r²SCAN run on LiPdGaF6 in P-31c, +1% (0001) biaxial strain finished: strain normal to the (0001) plane = -1.218 %
r²SCAN run on Ti2AgAl5 in P2 finished: shortest distance from Al to its first shell of neighbours = 2.736 Å, longest distance from Al to its first shell of neighbours = 2.896 Å
GFN1-xTB (tight binding) run on ordered GaP0.25As0.5Sb0.25 in Pm finished: shear modulus (Hill average) = 28.54 GPa, Young's modulus (Hill average) = 73.79 GPa, Poisson's ratio (Hill average) = 0.293, Vickers hardness (empirical estimate) = 4.309 GPa, longitudinal speed of sound in a polycrystal = 4.475 km/s, transverse speed of sound in a polycrystal = 2.422 km/s
PBE+D3(BJ) run on body-centered cubic lithium, initial symmetry I-43d (remark: doubtful: it includes the strain energy of another functional's geometry) finished: energy relative to the fcc structure = 7.14 meV/atom
GGA-PBE run on aluminum antimonide, -1.5% (001) biaxial strain finished: hole mass (harmonic mean over directions) = 0.170 m_e, energy relative to the unstrained cell = 3.468 meV/atom, mean in-plane stress, positive in tension = -1.256 GPa; vs lab value: unstrained AlSb (F-43m): hole mass = 0.4 m_e (mean value)
r²SCAN run on spinel Y2CdS4 in Fd-3m finished: mean electron mass = 0.26 m_e
Stillinger-Weber (force field) run on Hg6SSe2Te3 in P3m1, +5.4% shear strain between [0001] and [1-100] finished: energy relative to the unstrained cell = 4.163 meV/atom, shear stress = 0.815 GPa
r²SCAN run on Hf2MnCo in P4/mmm, P4/mmm site ordering, fraction of unlike pairs = 67% finished: density of states within about 0.4 eV of the Fermi level = 0.579 states/eV per atom
GGA-PBE run on ZnSiPBi in R3m finished: volume = 25.2 Å³/atom
GGA-PBE run on LiCdPO4 in I-4, +0.8% (110) biaxial strain finished: energy relative to the unstrained cell = 0.310 meV/atom, mean in-plane stress, positive in tension = 0.651 GPa
GGA-PBE run on antifluorite K2ReCl6 in Fm-3m (remark: not the ground state) finished: bulk modulus = 12 GPa; vs lab value: bulk modulus = 16.1 GPa
GW (G₀W₀@PBE) run on trigonal antimony triiodide finished: theoretical band gap = 2.74 eV; vs lab value: band gap = 2.3 eV